Computed values

Q: What does HISS give for a neutral N interstitial in HfRu2FeC in P4/mmm (30-atom cell)?
A: The density of states within about 0.4 eV of the Fermi level is 0.169 states/eV per atom.